Calculated properties

## La2NdYPd4 (Cm, No. 8)
LDA+U+SOC results
density of states within about 0.4 eV of the Fermi level: 0.726 states/eV per atom
largest spin moment on one atom: 2.824 μB
largest orbital moment on one atom, in size: 3.030 μB

## La2Lu3ZrGa4 (C222, No. 21)
GGA-PBEsol results
density of states within about 0.4 eV of the Fermi level: 0.940 states/eV per atom
shear modulus (Hill average): 36.00 GPa
Young's modulus (Hill average): 91.65 GPa
highest zone-centre vibration of the computed cell: 224.4 cm⁻¹
energy of mixing from LaLu2Ga2 and LaZr2Ga2 in the I4/mmm structure: 18.04 meV/atom
Poisson's ratio (Hill average): 0.273

## AuZn (Pmma, No. 51)
r²SCAN results
remark: doubtful
density of states within about 0.4 eV of the Fermi level: 0.225 states/eV per atom
highest zone-centre vibration of the computed cell: 169.9 cm⁻¹

## Zr2Co (I4/mcm, No. 140)
WC results
density of states within about 0.4 eV of the Fermi level: 1.132 states/eV per atom